Simulation summary

compound; symmetry; system; functional; remark; result
Li3Sn; #225; at a pressure of 3 GPa; DFT-HSE06; without LO-TO splitting; maximum zone-center phonon frequency (no LO-TO splitting) 397 cm⁻¹
Li2TaNbO6; #44; -; DFT-PBEsol; -; hole effective mass (harmonic mean over directions) 1.653 m0
FeIn; P6/mmm; -; DFT-PBEsol; -; E_form 0.1 eV per atom
Mg4IrCu; I422; -; DFT (LDA); -; E_form -0.3 eV per atom
TaNbWMn; Imm2; -; r2SCAN+rVV10; -; average volume per atom 15 Å3/atom
MnAu2Ga; #225; constrained to the MnCu2Ga lattice; DFT-HSE06; -; lowest zone-centre optic mode frequency (negative when imaginary) 126.0 cm⁻¹
MgCd3S4; #156; uniaxial [0001] strain of +3%, laterally clamped; DFT-r2SCAN; -; static ε_r 9
ScZrAuZn; #99; -; DFT-PBEsol; -; "near-Fermi-level density of states (DOS, window half-width ≈ 0.2 eV) 0.947 states/eV per atom; ⟨v_F⟩ 2.448 10⁵ m/s; modulus of rigidity (Hill average) 28.79 GPa; isotropic Young's modulus in the Voigt–Reuss–Hill (VRH) scheme 79.63 GPa; c11 128.9 GPa; c12 101.3 GPa"
Ba2AsP7; #1; -; evGW0@r2SCAN; -; calculated smallest valence-to-conduction band gap at the same k-point 1.598 eV
MgZnSe2; P3m1; -; DFT-r2SCAN; -; E_form -1.1 eV per atom
Au2SiSe3; #36; -; DFT-HSE06; doubtful: it relaxed to a cell whose proportions differ from the given one's by over 8%; calculated energy band gap 2.5 eV
Mg6ZnO7; #166; -; TASK; -; electron band mass 0.60 m0